{"formula": "bare (0001) face of ruthenium", "case": "reaction HfCp2Me2 → C12H15Hf* + H* (by C-H scission; HfCp2Me2 = bis(cyclopentadienyl)dimethylhafnium) at a full inhibitor layer of aniline (bound by aniline → C6H6N* + ½ H2; 1.9 per nm²), surface cell area 1.57 nm²", "xc": "r²SCAN+rVV10", "Bader partial charge on the reacting Ru atom in the transition-state structure [e]": 0.06, "Bader partial charge on the reacting C atom in the transition-state structure [e]": -0.26, "Bader partial charge on the reacting H atom in the transition-state structure [e]": 0.00}